Simulation summary

With DFT (r2SCAN), we obtain for an O atom (neighbours Ga at 1.92 Å (which has 4 O), In at 2.14 Å (4 O), In at 2.17 Å (6 O); 1.97 Å from the defect) at an O vacancy with one H 3.7 Å away (charge 0; as H on metal; the missing O was bonded to 1 In and 2 Ga; the metals nearest to the vacant site are In at 1.7 Å, Ga at 1.8 Å, In at 2.7 Å, Ga at 2.8 Å and Ga at 3.2 Å) in a-In–Ga–Zn–O with cation ratio In:Ga:Zn = 1:2:1 (remark: not checked against measurements; a learned potential made the glass; it may ionize in a larger cell; this form is never the stable one in HSE06) an isotropic ¹⁷O hyperfine coupling of -66.0 MHz, a principal ¹⁷O hyperfine value (smallest in size) of -50.0 MHz, a principal ¹⁷O hyperfine value (middle in size) of -51.0 MHz and a principal ¹⁷O hyperfine value (largest in size) of -96.0 MHz.
With DFT (r2SCAN), we obtain for an O atom (neighbours Ga at 1.94 Å (which has 5 O), Ga at 1.96 Å (4 O), In at 2.20 Å (4 O), In at 2.54 Å (6 O); 2.74 Å from the defect) at an O vacancy with one H 2.8 Å away (charge 0; as H on metal; the missing O was bonded to 1 In, 1 Ga and 2 Zn; the metals nearest to the vacant site are Ga at 2.0 Å, In at 2.0 Å, Zn at 2.2 Å, Zn at 2.5 Å and In at 3.6 Å) in a-In–Ga–Zn–O with cation ratio In:Ga:Zn = 3:2:1 (remark: not checked against measurements; a learned potential made the glass; it may ionize in a larger cell; this form is never the stable one in HSE06) an isotropic ¹⁷O hyperfine coupling of -115 MHz, a principal ¹⁷O hyperfine value (smallest in size) of -99.0 MHz, a principal ¹⁷O hyperfine value (middle in size) of -99.0 MHz and a principal ¹⁷O hyperfine value (largest in size) of -148 MHz.